First-principles data

At the r2SCAN with HSE06 band edges level, Re on Cd2SeTe(001) (remark: this method failed a lab check: a barrier's change between two contacts on one III–V crystal; this method failed a lab check: a barrier's change between two nitrides or other such compounds on Si or Ge) shows an n-type SBH of 0.296 eV and a p-type SBH of 0.801 eV.

According to DFT-r2SCAN, the Sb/CdS(0001) interface has a specific interface energy γi of 0.531 J m-2.

According to r2SCAN+rVV10, cubic CaS(100)/hexagonal MnTe(10-12) has a work of separation of 0.549 J m-2, a d_min (film–substrate) of 2.43 Å and a potential step due to the interface dipole of -1.08 eV.

At the DFT-r2SCAN level, Li2ZnBe3B2O8 [P-4, tetragonal] shows a ρ of 3.54 g/cm3, a decomposition energy ΔEd (compound minus competing phases) of 96 meV per atom and a cohesive energy of 5.70 eV per atom.